According to r²SCAN, Ba8RhAg2Au in P2/m has a field gradient Vzz (Au) of 7.45 ×10²¹ V/m² and a field gradient's asymmetry (Au) of 0.88.
According to r²SCAN with HSE06 band edges, a Cr-for-Ti substitution (Cr<sub>Ti</sub>) in orthorhombic Ti<sub>3</sub>O<sub>3</sub>N<sub>2</sub> in Cmcm, orthorhombic (site 8f at 0 0.14 0.55, in equilibrium with the phases into which the crystal would decompose) has a formation energy with Fermi level at valence band top (charge +1) of 0.22 eV.
At the r²SCAN level, atacamite (copper oxychloride) (at 300 K) shows a tunnelling percent of conductivity of 8.
According to r²SCAN+U, HgCrF6 in P-1 has an effective density of valence states at 300 K of 1.1e+20 per cm³, a distance to the next valence band of its spin of 0.18 eV and a distance to the valence top of the other spin of 0.82 eV.
According to r²SCAN+rVV10, Cs2RbO in C2/m has a plasma frequency of 0.26 eV, a rms Fermi velocity of 1.78 ×10⁵ m/s, a lowest plasma frequency of 0.18 eV and a highest plasma frequency of 0.32 eV.
At the r²SCAN level, the 197Au Mössbauer parameters of tetragonal ZnAuY<sub>2</sub> in P4/mmm, tetragonal shows a quadrupole splitting (Au) of 1.20 mm/s, a field gradient Vzz (Au) of 11.3 ×10²¹ V/m² and a field gradient's asymmetry (Au) of 0.00.
At the r²SCAN level, rhombohedral Zn<sub>2</sub>Au<sub>4</sub>MgBa in R-3m, rhombohedral shows a quadrupole coupling size (Mg) of 0.193 MHz and a highest NQR line (Mg) of 0.058 MHz.
At the r²SCAN level, the 197Au Mössbauer parameters of tetragonal Au<sub>4</sub>Pt<sub>2</sub>Sr in I4/mmm, tetragonal shows a quadrupole splitting (Au) of 2.75 mm/s, a field gradient Vzz (Au) of 23.2 ×10²¹ V/m² and a field gradient's asymmetry (Au) of 0.87.
At the r²SCAN level, trigonal BiNaCsF<sub>6</sub> in P-31c, trigonal shows an energy above hull of 67 meV/atom, a cohesive energy of 3.63 eV/atom, a density of 4.02 g/cm³ and a formation energy with spin-orbit coupling of -2.534 eV/atom.
According to r²SCAN, WTcIr2 in Cmcm has a field gradient Vzz (Ir) of -7.83 ×10²¹ V/m², a field gradient's asymmetry (Ir) of 0.60, a quadrupole coupling size (Ir) of 155 MHz and a highest NQR line (Ir) of 81.8 MHz.
According to r²SCAN, Be2PN3 in Cmc21 has a refractive indices for light polarised (along a) of 2.080, a refractive indices for light polarised (along b) of 2.067 and a refractive indices for light polarised (along c) of 2.118.
According to r²SCAN, hexagonal Pt<sub>2</sub>B in P6<sub>3</sub>/mmc, hexagonal has a lowest plasmon of 23.88 eV.
At the r²SCAN+rVV10 shifted to the HSE06 gap level, monoclinic ReNClF<sub>5</sub> in P2<sub>1</sub>/m, monoclinic shows a Abbe number of 16.
According to r²SCAN, the 99Ru Mössbauer parameters of orthorhombic Ru<sub>2</sub>CoCaB<sub>2</sub> in Cmmm, orthorhombic has an isomer shift against Ru metal (Ru) of -0.20 mm/s, a quadrupole coupling (Ru) of 0.52 mm/s, a field gradient Vzz (Ru) of 6.76 ×10²¹ V/m² and a field gradient's asymmetry (Ru) of 0.36.
At the r²SCAN level, cubic Os<sub>2</sub>Pu in Fd-3m, cubic shows a field gradient Vzz (Os) of -27.6 ×10²¹ V/m², a field gradient's asymmetry (Os) of 0.00, a quadrupole coupling size (Os) of 573 MHz and a highest NQR line (Os) of 287 MHz.
According to r²SCAN, orthorhombic AlGa<sub>2</sub>IrSc<sub>3</sub>Ge<sub>2</sub> in Amm2, orthorhombic has a field gradient Vzz (Ir) of -5.84 ×10²¹ V/m², a field gradient's asymmetry (Ir) of 0.13, a quadrupole coupling size (Ir) of 115 MHz and a highest NQR line (Ir) of 57.7 MHz.